{"formula": "cubic diamond (carbon)", "case": "palladium substitutional (Pd_{C}), charge 0, spin 1, about C3v symmetry, nucleus: C with 4 C at 1.52 to 1.55 Å, 3.93 Å from the atom with the most spin, mean of 6 alike", "xc": "r2SCAN on HSE06 geometries", "remark": "in a test radical the isotropic part was over 25% off the all-electron value", "isotropic ¹³C hyperfine coupling a [MHz]": 20.0, "axial ¹³C hyperfine coupling b (A∥ = a + 2b) [MHz]": 2.00}
{"formula": "zinc-blende silicon carbide", "case": "oxygen-carbon pair (O_{C}–C_{Si}), 3C polytype, charge +1, spin 1/2, about C3v symmetry, nucleus: C with 4 Si at 1.88 to 1.89 Å, 5.13 Å from the atom with the most spin", "xc": "HSE06", "isotropic ¹³C hyperfine coupling a [MHz]": 7.80, "axial ¹³C hyperfine coupling b (A∥ = a + 2b) [MHz]": 0.13, "net spin on the atom (in its Voronoi cell) [electrons]": 0.002, "net s spin on the atom (in its PAW sphere) [electrons]": 0.001, "net p spin on the atom (in its PAW sphere) [electrons]": 0.001}